DFT results

crystal, symmetry, functional, result
half-Heusler ZrRhSb, -, r²SCAN, bulk modulus 149 GPa
Cl1 F8 Rh1, P-1, r²SCAN+rVV10 shifted to the HSE06 gap, calculated onset above band gap 0.03 eV; onset of direct absorption at 10 per μm 3.56 eV; direct absorption at 589 nm 1.0 per μm; efficiency of an ideal solar cell 0.5 μm thick by direct absorption 9.0 %
F6 Fr1 Ga1 Ni1, Imma, r²SCAN+U, "electrons per atom (filled shells, F 2p) 5.7; band centre from the valence band top (filled shells, F 2p) -3.24 eV"
Co1 Sb1 V1, F-43m, r²SCAN, absorption of a small sphere in water (400 to 700 nm) 9.1 μm²/μm³; absorption of a small sphere in water (700 to 1350 nm) 3.4 μm²/μm³
Co2 Hf3 Mn1, P4/mmm, r²SCAN, states at Fermi level with spin-orbit coupling 0.52 per eV per atom; cohesive energy with spin-orbit coupling 5.38 eV/atom
Cr1 Fe2 Ni1, Cmm2, r²SCAN, unscreened plasma energy of free electrons 4.78 eV; least unscreened plasma energy over polarisations 3.85 eV; lowest plasmon 12.42 eV; plasmonic quality −ε1/ε2 at 633 nm 0.16; sunlight absorbed by an opaque piece 35 %; daylight through a 10 nm film 15 %
Ir1 K1 N2 Na2, Pnnm, r²SCAN shifted to the HSE06 gap, refractive index at 589 nm (along a) 2.36; refractive index at 589 nm (along b) 2.47; refractive index at 589 nm (along c) 2.00
Sn1 Sr1 Zn1, P63/mmc, r²SCAN, states at Fermi level with spin-orbit coupling 0.13 per eV per atom
Nb2RuPd6, C2/m, r²SCAN, wavelength (dip in reflectance) 470 nm; reflectance (dip in reflectance) 60 %
Ce1 Na3 S6 Sc2, C2/m, HSE, calculated band gap 2.59 eV
C12H30N8O6Pt, P-1, r²SCAN with spin–orbit coupling, valence spin splitting 0.00 meV; valence spin splitting coefficient α 0.00 eV Å; conduction spin splitting 0.00 meV; conduction spin splitting coefficient α 0.00 eV Å
Na4SnCl6, Cmcm, r²SCAN, calculated least direct gap with spin-orbit coupling 3.89 eV
PtC4O2N2H10Cl2, P-1, r²SCAN+rVV10, electron effective mass 3.30 m_e
Ba1 Mg1 Pt2 Zn1, I-4m2, r²SCAN, colour CIELAB (L*) 74; colour CIELAB (a*) 1; colour CIELAB (b*) 0.00; colour CIELAB (C*) 1
Fe1 Rh2 Zr3, P4/mmm, r²SCAN, reflectance (450 nm) 44 %; reflectance (550 nm) 49 %; reflectance (633 nm) 53 %; reflectance (650 nm) 53 %
Ac1 K1 S4 Sn1, P21/m, r²SCAN+rVV10, nearest neighbours (Sn–S) 2.35 Å; nearest neighbours (Ac–S) 3.01 Å; nearest neighbours (K–S) 3.16 Å